Calculated properties

| Compound | Symmetry | Case | Method | Remark | Result |
|---|---|---|---|---|---|
| Y3NbRu4 (1 1 0) surface | P4/mmm | 6.9 Å slab | r2SCAN | - | mean NN distance 2.747 angstrom; z_max − z_min of the slab's atomic positions 5.144 angstrom; shortest interatomic distance 2.537 angstrom |
| Zn3CdSn4As6Sb2 | P1 | - | B1WC | doubtful: it includes the strain energy of another functional's geometry | E_mix (ref. Cd2Sn2As3Sb and Zn2Sn2As3Sb, both C2) 5.958 meV per atom |